DFT results

scandium copper oxide ScCu6O8 [Fm-3m] by r²SCAN → DOS within ~0.4 eV of EF 0.414 states/eV per atom
intermetallic V5Mo3 [P4/mmm], substitutional W impurity at the Mo site (W(Mo)) (site 2 of 2), site fraction 1/12 by vdW-DF3-opt1 (remark: doubtful: it includes the strain energy of another functional's geometry) → substitutional energy 0.10 eV